Simulation summary

Formula	Space group	System	Method	Result
ordered Ba0.5Sr0.5ZnOS	Amm2, #38	-	GGA-PBEsol	maximum distance from O to its first-shell neighbors 1.974 angstrom
LaLuTa2O8	C2, #5	-1.2% biaxial strain in the (100) plane	GGA-PBEsol	maximum distance from O to its first-shell neighbors 1.961 angstrom; strain component in the direction normal to (100) 0.961 %